DFT results

According to PET-OMat-S (machine-learned potential), monoclinic Cs$_3$Cu$_8$Se$_6$ in C2/m (+1% biaxial strain in the (001) plane) has an E(ε) − E(0) of 1.006 meV/atom and a mean in-plane normal stress in the tension-positive convention of 0.692 GPa.